DFT results

Sr2Bi2O2S3 (C2/m) by HSE06 -> mean atomic volume 22.9 A^3/atom
MgZn2S2Se (Imm2) by r2SCAN -> mean atomic volume 21.6 A^3/atom